Computed values

PBEsol run on rutile VO2 (P42/mnm) (remark: without LO-TO splitting) finished: highest-frequency Γ mode without LO–TO splitting = 696 cm⁻¹; vs measured: VO2 (low-temperature phase, P21/c): highest zone-centre phonon = 710 cm⁻¹ (infrared-active, E perpendicular to a_m, infrared spectroscopy)